First-principles data

Calculations on SrGaS3 (space group P-1, #2) with r2SCAN yield a net moment of 0.00 μB per atom.

Calculations on Ti3Ta2C4 (space group C2/m, #12) with r2SCAN yield a volume of 11.6 Å³ per atom.